We ran HSE06 hybrid DFT on an O vacancy with 2 N in place of 2 O beside it near the interface of amorphous Al2O3 on β-Ga2O3(-201) (1.1 Å into the a-Al$_{2}$O$_{3}$ from interface 1) (remark: one site in one model; one charge is only metastable; the defect moves or rebonds away from this site; includes a wider rearrangement of the stack; this method missed its lab check) and found that its (0/-1) trap energy level above the β-Ga$_{2}$O$_{3}$ valence band (E$_{T}$ − E$_{V}$) is 5.83 eV and its (0/-2) trap energy level above the β-Ga$_{2}$O$_{3}$ valence band (E$_{T}$ − E$_{V}$) is 5.24 eV.